Calculated properties

| formula | space group | system | functional | remark | result |
|---|---|---|---|---|---|
| MoSi2-type Au2Al | - | Al-site Li (LiAl), site fraction 1/9 | rev-vdW-DF2 | - | near-Fermi-level density of states (DOS, window half-width ≈ 0.4 eV) 0.242 states/eV per atom |
| Heusler MnCo2Si | - | Si-site Au (AuSi), Au doping level: 25% | r²SCAN | - | near-Fermi-level density of states (DOS, window half-width ≈ 0.4 eV) 0.522 states/eV per atom; spin polarisation in the vicinity of the Fermi level -9.14 %; total magnetic moment per cell 21.86 μB; largest local spin magnetic moment μ_spin 3.420 μB |
| 1T-HfTe2 | - | Hf-site Ca (CaHf), site fraction 1/9 | rVV10 | - | near-Fermi-level density of states (DOS, window half-width ≈ 0.4 eV) 0.293 states/eV per atom |
| Cr2GaC MAX phase | - | Cr-site Na (NaCr), site fraction 1/16 | r²SCAN | doubtful | near-Fermi-level density of states (DOS, window half-width ≈ 0.4 eV) 0.548 states/eV per atom; spin polarisation in the vicinity of the Fermi level 37.83 %; total magnetic moment per cell 20.25 μB; largest local spin magnetic moment μ_spin 2.317 μB |
| Co2Al5 | P63/mmc | Al-site Ge (GeAl) (next to 10 Al and 3 Co), site fraction 1/20 | SOGGA | - | near-Fermi-level density of states (DOS, window half-width ≈ 0.4 eV) 0.288 states/eV per atom |
| Au2Cu3InSn6 | P-3m1 | - | HSE12 | - | near-Fermi-level density of states (DOS, window half-width ≈ 0.4 eV) 0.328 states/eV per atom |
| TaFeCo2As2 | Pmc21 | - | PBEsol | - | near-Fermi-level density of states (DOS, window half-width ≈ 0.4 eV) 0.775 states/eV per atom; spin polarisation in the vicinity of the Fermi level -15.75 %; largest local spin magnetic moment μ_spin 2.245 μB |
| CoIn8 | P31m | Mg substituting for In (next to 9 In), 1 in 24 | HSE06 | - | near-Fermi-level density of states (DOS, window half-width ≈ 0.4 eV) 0.400 states/eV per atom |
| PtAg5 | P-6m2 | Ag-site Au (AuAg) (site 2 of 3), site fraction 1/20 | MS0 | doubtful | near-Fermi-level density of states (DOS, window half-width ≈ 0.4 eV) 0.352 states/eV per atom |
| Sr2Pt3Zn4In | C222 | Ni substituting for Zn (site 1 of 3), 1 in 12 | HSE06 | - | near-Fermi-level density of states (DOS, window half-width ≈ 0.4 eV) 0.335 states/eV per atom |
| Sc6BSe5 | C2/m | P substituting for Se (site 3 of 3), 1 in 15 | LDA | - | near-Fermi-level density of states (DOS, window half-width ≈ 0.4 eV) 0.415 states/eV per atom |
| Pt3AuSb8 | R-3 | Sb-site Si (SiSb) (next to 1 Au, 2 Pt and 1 Sb), site fraction 1/16 | HSE06 | - | near-Fermi-level density of states (DOS, window half-width ≈ 0.4 eV) 0.193 states/eV per atom |
| L12 Fe3Ge | - | Ge-site Ir (IrGe), site fraction 1/8 | HSE06 | - | near-Fermi-level density of states (DOS, window half-width ≈ 0.4 eV) 0.417 states/eV per atom; spin polarisation in the vicinity of the Fermi level -36.76 %; total magnetic moment per cell 71.75 μB; largest local spin magnetic moment μ_spin 3.177 μB |
| Zr2Ru3In | P4/mmm | neutral vacant Zr site (VZr), supercell of 24 atoms | SCAN+rVV10 | - | near-Fermi-level density of states (DOS, window half-width ≈ 0.4 eV) 0.662 states/eV per atom |
| Sc3Zn2Ga | P-3m1 | Sc-site Ti (TiSc) (8-fold site), site fraction 1/18 | OFR2 | - | near-Fermi-level density of states (DOS, window half-width ≈ 0.4 eV) 0.678 states/eV per atom |
| Ti3SiO | Cmcm | F substituting for O, 1 in 6 | HSE06 | - | near-Fermi-level density of states (DOS, window half-width ≈ 0.4 eV) 0.328 states/eV per atom |